Computed values

Task: estimate the PBE+D3(BJ) result for a neutral Sn interstitial in ZrSn4S10 in P-3m1 (45-atom cell).
Answer: largest shift of a host atom 0.539 Å

Task: estimate the PBE+D3(BJ) result for a 2D form of ZrSSe in R3m, no. 160 (2-layer-thick film) (remark: doubtful).
Answer: ionization potential 6.10 eV